crystal	symmetry	functional	bulk modulus [GPa]
Li2PbGeS3Se	Cm	SevenNet-0 (machine-learned potential)	21